Computed values

Q: What does hybrid DFT (HSE06) give for orthorhombic Ni₇Pd₅ in #65 (remark: doubtful: it includes the strain energy of another functional's geometry)?
A: The formation enthalpy is -0.17 eV per atom.

Q: What does hybrid DFT (HSE06) give for hexagonal NbV₂ in #194?
A: The formation enthalpy is -0.10 eV per atom.

Task: estimate the WC result for tetragonal Ba₄HfO₈Pb₂ in #139 (remark: doubtful: it includes the strain energy of another functional's geometry).
Answer: formation enthalpy -2.50 eV per atom

Q: What does DFT (r2SCAN) give for cubic In₂NNi₆ in #225?
A: The formation enthalpy is -0.11 eV per atom.

Q: What does MS-B86bl give for rhombohedral BaCa₂In₂Mg₂ in #166 (remark: doubtful: it includes the strain energy of another functional's geometry)?
A: The formation enthalpy is -0.30 eV per atom.

Task: estimate the hybrid DFT (HSE06) result for tetragonal AgCuO₂ in #98.
Answer: formation enthalpy -0.12 eV per atom

Q: What does DFT-PBEsol give for trigonal CsKNaP in #164?
A: The formation enthalpy is -0.27 eV per atom.

Task: estimate the DFT (LDA) result for monoclinic Au₅In in #10 (remark: doubtful: it includes the strain energy of another functional's geometry).
Answer: formation enthalpy -0.07 eV per atom

Task: estimate the DFT-PBEsol result for trigonal Ag₄Se₇TeY₄ in #156.
Answer: formation enthalpy -1.16 eV per atom

Task: estimate the DFT (r2SCAN) result for monoclinic MnPd₃Pt₂ in #5 (remark: not the ground state).
Answer: formation enthalpy -0.31 eV per atom

Task: estimate the DFT (r2SCAN) result for tetragonal CoCrNbV in #139 (remark: doubtful).
Answer: formation enthalpy -0.01 eV per atom

Task: estimate the r²SCAN-L result for tetragonal Al₈Ru in #139 (remark: doubtful: it includes the strain energy of another functional's geometry).
Answer: formation enthalpy -0.17 eV per atom